| Compound | Symmetry | Method | Remark | Elastic Debye temperature [K] |
|---|---|---|---|---|
| SrCaYAgSe4 | P2/m | HSE06 | - | 256.7 |
| In2PSb | Cm | PET-OMat-S (machine-learned potential) | - | 228.9 |
| LaPtGeSi | P21/m | PBEsol | doubtful: it relaxed to a cell whose proportions differ from the given one's by over 8% | 308.1 |
| Pd6Ag5Bi | Cmmm | PBEsol | - | 255.1 |